Formula & Space group & Case & Functional & Remark & Result \\
\hline
rock-salt magnesium monoxide & - & Mg vacancy defect (Vac_Mg), q = +1, S = 3/2, approximately C_2v symmetry & DD-PBE0 on HSE06 geometries & HSE06, which gave the structure, may spread the hole too far & total magnesium spin population -0.05 electrons; total oxygen spin population 3.05 electrons \\
diamond cubic elemental silicon & Fd-3m & substitutional Mg dopant (Mg_Si), q = -1, S = 1/2, approximately C_3v symmetry & r2SCAN on HSE06 geometries & - & total magnesium spin population 0.10 electrons; total silicon spin population 0.89 electrons \\
wurtzite ZnO & P63mc & Mg on Zn's site next to a vacancy of Zn, charge 0, spin 1, about C1 symmetry & DFT-HSE06 & - & total magnesium spin population 0.00 electrons; total oxygen spin population 1.97 electrons; total zinc spin population 0.03 electrons \\
anatase titanium(IV) oxide & - & Mg substituting for Ti (Mg_Ti), q = -1, S = 1/2, approximately C_2v symmetry & PBEsol on HSE06 geometries & this charge is never the stable one & total magnesium spin population 0.00 electrons; total oxygen spin population 1.06 electrons; total titanium spin population -0.06 electrons \\
β-trisilicon tetranitride & - & Mg substituting for Si (Mg_Si), q = 0, S = 1, approx. Cs point group & DD-PBE0 on HSE06 geometries & - & total magnesium spin population 0.00 electrons; total nitrogen spin population 2.00 electrons; total silicon spin population 0.00 electrons \\
low quartz (silicon(IV) oxide) & - & Mg-vacancy pair (Mg_Si–Vac_O), q = -1, S = 1/2, approximately C1 symmetry & PBEsol on HSE06 geometries & - & total magnesium spin population 0.09 electrons; total oxygen spin population 0.27 electrons; total silicon spin population 0.64 electrons \\